Simulation summary

According to MS1, the Pb_In defect (site 1 of 2) in indium gallium aluminum phosphide (In2GaAl3P6) (P3m1) (on 1 of 6 sublattice sites) (remark: doubtful: it includes the strain energy of another functional's geometry) has a substitution energy E_sub of 1.8 eV.